Crystal, Space group, Case, Functional, Remark, Result
tetragonal Hf2 In1 Mo1, P4/mmm, -, MACE-MPA-0 (machine-learned potential), -, elastic modulus C44 71.14 GPa; Poisson's ratio (Voigt–Reuss–Hill average) 0.314; longitudinal sound speed in the polycrystalline material 4.361 km/s; transverse sound velocity v_t of the polycrystalline aggregate 2.272 km/s; Debye characteristic temperature from elastic data 279.1 K
monoclinic F5 Mn1 Sc1, C2/c, -, r2SCAN, without LO-TO splitting, top zone-centre optical mode 592 1/cm
monoclinic Pb1 Se1 Te1 Zn1, Cc, -, HSE06, -, theoretical band gap E_g 1.40 eV
SrMgPt4Sn2, R-3m, "+1.5% uniaxial strain along [0001], other dimensions held", v2-sregTM, -, theoretical band gap E_g 0.00 eV